First-principles data

Calculations on an O atom (bonded to 1 In and 3 Zn; 2.68 Å from the defect) at an O vacancy (charge 0; the missing O was bonded to 1 In and 3 Zn; nearest metals Zn at 1.6 Å, In at 1.7 Å, Zn at 1.8 Å, Zn at 2.8 Å and Zn at 3.3 Å) in a-InGaZnO4 with HSE06 on r2SCAN geometries (remark: such values missed their lab check; a learned potential made the glass; includes a lasting rearrangement of the glass) yield a C_Q (e²qQ/h) of ¹⁷O of 3.77 MHz.